When Ca3Cu2O4Cl2 (I4/mmm) (+0.5% biaxial strain in the (001) plane) is calculated with DFT-PBEsol (remark: doubtful), the average DOS within approximately ±0.4 eV of the Fermi level is 0.152 states/eV per atom.